{"compound": "SrSi", "space_group": "Cmcm", "system": "(1 0 0)-oriented surface, 7.1 Å film", "method": "rev-vdW-DF2", "remark": "doubtful: it includes the strain energy of another functional's geometry", "surface energy σ [J/m^2]": 1.1}
{"compound": "MgTiO3", "system": "slab model of the (0001) surface, about 9 Å thick, with Sn for the outermost Ti", "method": "DFT (PBE)", "conduction band minimum below the vacuum level [eV]": 3.6}
{"compound": "BTaO4", "space_group": "I4_1/amd", "system": "(1 0 0)-oriented surface, 9.3 Å film", "method": "DFT (r2SCAN)", "calculated band gap [eV]": 3.4}
{"compound": "Hf3As2S3", "space_group": "P-62m", "system": "neutral As vacancy defect (Vac_As), 24-atom cell, from the pure elements", "method": "DFT (r2SCAN)", "ΔEf [eV]": 1.7}
{"compound": "15R-ZnS", "system": "(11-20)-oriented surface, 7.7 Å film", "method": "MACE-MPA-0+D3(BJ) (machine-learned potential)", "surface energy σ [J/m^2]": 0.7}
{"compound": "Ga5PAs4", "space_group": "R3m", "method": "PET-MAD-S 1.6 (machine-learned potential)", "c44 [GPa]": 36.97}
{"compound": "WMoSSe3", "space_group": "P3m1", "system": "I on the S site (I_S), 1 in 4", "method": "PBE+D3(BJ)", "cell length a [angstrom]": 3.266, "c-axis length [angstrom]": 12.86, "average distance from the dopant site to its 3 nearest neighbors [angstrom]": 2.764, "change in cell volume per atom [%]": 3.305}
{"compound": "Sn3Ge2", "space_group": "P4/mbm", "system": "(100) surface, 8.0 Å film", "method": "DFT (PBE)", "surface energy σ [J/m^2]": 0.3}
{"compound": "WSeTe", "space_group": "P-3m1", "system": "atomically thin sheet, 3 layers", "method": "LDA (VWN)", "calculated band gap [eV]": 0.6}
{"compound": "fluorite CaF2", "method": "DFT (PBE)", "cell length a [angstrom]": 5.516, "experiment": "a = 5.463 Å"}
{"compound": "NbMoAl10", "space_group": "P312", "system": "neutral Al vacancy defect (Vac_Al) (site 5 of 5), 36-atom cell", "method": "WC", "DOS within ~0.4 eV of EF [states/eV per atom]": 0.507}
{"compound": "TiSiC2", "space_group": "P-4m2", "method": "PET-OMat-S+D3(BJ) (machine-learned potential)", "atomic volume [Å³ per atom]": 12}
{"compound": "CoAl6", "space_group": "C2/m", "method": "MACE-MPA-0 (machine-learned potential)", "lowest zone-center optical phonon frequency (negative if imaginary) [cm-1]": 15.71}
{"compound": "Co", "system": "slab model of the (111) surface, about 8 Å thick", "method": "MS2", "DOS within ~0.2 eV of EF [states/eV per atom]": 0.846, "spin polarization P close to the Fermi level [%]": -62.97, "max. atomic spin moment ms [μB]": 1.858}
{"compound": "1T-SnSSe", "system": "atomically thin sheet, 4 layers", "method": "HSE06@PBE", "remark": "doubtful", "IP [eV]": 6.8}
{"compound": "WMoSe2Te2", "space_group": "P-6m2", "system": "neutral W-on-Mo antisite, 24-atom cell, from the pure elements", "method": "rev-vdW-DF2", "ΔEf [eV]": 0.6}